Zn substituting for Al at the Σ5 (310)[001] symmetric tilt grain boundary in θ-CuAl2, 2.2 solute atoms per nm²; r2SCAN (remark: may include another fault beside the boundary); shortest Zn-Cu distance: 2.41 Å; shortest Zn-Al distance: 2.57 Å; Bader charge of the Zn solute: -0.46 e; expansion normal to the boundary, relative to the clean one: -0.04 Å